Compound; Symmetry; Theory; Result
ScNiB4; Pbam; r²SCAN; compression modulus 220 GPa
Ga1 Ge2 Li5 O8(010) surface; Pc, monoclinic; r²SCAN; surface energy σ 1.21 J/m^2
Fe7 Ni2; P-3m1, trigonal; r²SCAN; net spin moment 2.38 μB per atom
Cu6 Ge1 Sn1(021) surface; Pmm2, orthorhombic; r²SCAN; surface energy σ 0.99 J/m^2
Ba5 N6 Ti2(100) surface; P-1, triclinic; r²SCAN; surface energy σ 0.58 J/m^2
B2 Cs1 O6 Ta1; Pmn2_1, orthorhombic; HSE06; calculated lowest direct bandgap 5.27 eV
N2 Nb1 Rb1; Pbca, orthorhombic; r²SCAN; "density 4.42 g/cm^3; energy above the convex hull of competing phases -230 meV per atom; cohesion energy 5.19 eV atom⁻¹"
Cl3 I2 Tl5; C2/m, monoclinic; r2SCAN+rVV10; "density 6.35 g/cm^3; energy above the convex hull of competing phases 41 meV per atom; cohesion energy 2.84 eV atom⁻¹"